DFT results

(0001)-oriented crystalline SiO<sub>2</sub> (α-quartz) with 9.7 geminal surface hydroxyls per nm², Si atom (in Cl5Si2; bonded to 3 Cl and Si) of the adsorbed product of the step O-H* + Si2Cl6 → O-Si(SiCl3)Cl2* + HCl (SiCl3 = trichlorosilyl), adsorbate coverage of 0.70 per nm²
functional: HSE06 ΔSCF on r2SCAN+rVV10 geometries
remark: its lab check passed, but had no case like this; the product may have lower forms
Si 2p3/2 binding energy (referenced to the vacuum level of the adsorbate-free surface, calibrated to one measured line): 108.75 eV
Si 2p3/2 core-level shift with respect to the substrate line: 0.01 eV

bare cubic TaN(100), distorted, Si atom (bonded to H and 3 C) of intact adsorbed SiHMe3, coverage 0.65 per nm²
functional: r2SCAN ΔSCF on r2SCAN+rVV10 geometries
remark: its lab check passed, but had no case like this; the thin slab distorts; the surface is metastable, as it has a lower form; the slab is probably too thin, so it may be 0.4 eV off; at best metastable, as a reacted form is lower; the hole is probably overscreened in this small cell
Si 2p3/2 BE (vs. E<sub>F</sub>, one-point calibration to experiment): 101.85 eV

Si-terminated bare CoSi<sub>2</sub>(111) surface (outermost trilayer Si-Co-Si), surface Si atom (bonded to 3 Co and 3 Si, and to Cl of the adsorbate; 0.1 Å below the adsorbate-free surface's top heavy atom; one of 3 alike) beside reacted SnCl4 (split into Cl2Sn (on Co and Si) and 2 × Cl (on Co and Si)), adsorbate coverage of 0.91 per nm²
functional: RPBE ΔSCF on r2SCAN+rVV10 geometries
remark: its lab check passed, but had no case like this; other products may be lower
Si 2p3/2 BE (vs. E<sub>F</sub>, one-point calibration to experiment): 99.75 eV
Si 2p3/2 core-level shift with respect to the substrate line: 0.25 eV

clean, dimerized Si<sub>0.5</sub>Ge<sub>0.5</sub>(100) with p(2x2) dimer buckling, surface Si atom (bonded to Si and 2 Ge, and to Cl of the adsorbate; 0.7 Å below the adsorbate-free surface's top heavy atom) beside intact adsorbed SiMe3Cl, adsorbate coverage of 0.82 per nm²
functional: r2SCAN ΔSCF on r2SCAN+rVV10 geometries
remark: its lab check passed, but had no case like this; one random arrangement of the alloy; at best metastable, as a reacted form is lower
Si 2p3/2 binding energy (referenced to the vacuum level of the adsorbate-free surface, calibrated to one measured line): 104.90 eV
Si 2p3/2 core-level shift with respect to the substrate line: 0.69 eV
initial-state part of BE(Si 2p3/2) − BE(substrate Si 2p3/2): 0.72 eV
ΔBE_final(Si 2p3/2) vs. substrate peak: -0.03 eV

F-terminated m-HfO<sub>2</sub>(-111) (18.3 F nm⁻²), Si atom (bonded to 3 H and N; Si-N 1.70 Å) of intact adsorbed trisilylamine, adsorbate coverage of 0.76 per nm²
functional: PBEsol ΔSCF on r2SCAN+rVV10 geometries
remark: its lab check passed, but had no case like this; the surface is metastable, as it has a lower form; a bond of the surface opens
Si 2p3/2 binding energy (referenced to the vacuum level of the adsorbate-free surface, calibrated to one measured line): 107.11 eV

(2×2) adatom and rest-atom reconstruction of bare Si(111), surface Si atom (bonded to 3 Si, and to S of the adsorbate; 0.2 Å above the adsorbate-free surface's top heavy atom) beside reacted H2S (split into SH (on Si) and H (on Si)), adsorbate coverage of 0.65 per nm²
functional: HSE06 ΔSCF on r2SCAN+rVV10 geometries
remark: its lab check passed, but had no case like this; the real surface's full reconstruction is left out; other products may be lower
Si 2p3/2 binding energy (referenced to the vacuum level of the adsorbate-free surface, calibrated to one measured line): 104.90 eV
Si 2p3/2 core-level shift with respect to the substrate line: 0.80 eV

bare C54-TiSi2(001), surface Si atom (bonded to Si and 4 Ti, and to Hf of the adsorbate; 0.2 Å below the adsorbate-free surface's top heavy atom) beside intact adsorbed HfCp(NMe2)3, coverage 0.64 per nm²
functional: PBEsol ΔSCF on r2SCAN+rVV10 geometries
remark: its lab check passed, but had no case like this; the thin slab distorts; the surface is metastable, as it has a lower form; partly dissociated, with a bond stretched by over 18%; at best metastable, as a reacted form is lower
Si 2p3/2 BE (vs. E<sub>F</sub>, one-point calibration to experiment): 99.28 eV
Si 2p3/2 core-level shift with respect to the substrate line: 0.12 eV

β-Si<sub>3</sub>N<sub>4</sub>(0001) termination carrying 6.0 OH + 6.0 NH per nm², Si atom (bonded to 3 Cl and Si, and to O of the surface) of intact adsorbed Si2Cl6, adsorbate coverage of 0.67 per nm²
functional: r2SCAN ΔSCF on r2SCAN+rVV10 geometries
remark: its lab check passed, but had no case like this; the surface is metastable, as it has a lower form; partly dissociated, with a bond stretched by over 18%; a bond of the surface opens
Si 2p3/2 binding energy (referenced to the vacuum level of the adsorbate-free surface, calibrated to one measured line): 108.19 eV
Si 2p3/2 core-level shift with respect to the substrate line: 1.10 eV
initial-state part of BE(Si 2p3/2) − BE(substrate Si 2p3/2): 1.12 eV
ΔBE_final(Si 2p3/2) vs. substrate peak: -0.02 eV

bare TiN (100) substrate, Si atom (in C2H6ClSi; bonded to 2 C and Cl, and to Ti of the surface) of reacted SiMe2Cl2 (split into C2H6ClSi (on Ti) and Cl (on Ti)), adsorbate coverage of 0.86 per nm²
functional: r2SCAN ΔSCF on r2SCAN+rVV10 geometries
remark: its lab check passed, but had no case like this; other products may be lower
Si 2p3/2 BE (vs. E<sub>F</sub>, one-point calibration to experiment): 100.17 eV

GaN(0001) surface with 3/4 of the topmost Ga atoms terminated by OH and the remaining 1/4 by H<sub>2</sub>O, Si atom (in Cl5Si2; bonded to 3 Cl and Si) of the adsorbed product of the step O-H* + Si2Cl6 → O-Si(SiCl3)Cl2* + HCl (SiCl3 = trichlorosilyl), adsorbate coverage of 0.95 per nm²
functional: r2SCAN ΔSCF on r2SCAN+rVV10 geometries
remark: its lab check passed, but had no case like this; the slab has an unscreened polarization field; the surface is metastable, as it has a lower form; the slab's own field lowers the top's lines by roughly 0.2 eV against the substrate's; the product may have lower forms
Si 2p3/2 binding energy (referenced to the vacuum level of the adsorbate-free surface, calibrated to one measured line): 107.49 eV

clean Cu(111) surface, Si atom (bonded to 3 F, and to Cu of the surface) of intact adsorbed SiF3, adsorbate coverage of 1.14 per nm²
functional: r2SCAN ΔSCF on r2SCAN+rVV10 geometries
remark: its lab check passed, but had no case like this
Si 2p3/2 BE (vs. E<sub>F</sub>, one-point calibration to experiment): 101.73 eV

hydroxylated wurtzite ZnO(0001), with 5.6 bridging OH per nm², Si atom (bonded to N and 3 C) of intact adsorbed SiMe3(NMe2), coverage 0.92 per nm²
functional: HSE06 ΔSCF on r2SCAN+rVV10 geometries
remark: its lab check passed, but had no case like this; the slab has an unscreened polarization field; the slab's own field lowers the top's lines by roughly 0.2 eV against the substrate's; a bond of the surface opens
Si 2p3/2 binding energy (referenced to the vacuum level of the adsorbate-free surface, calibrated to one measured line): 104.92 eV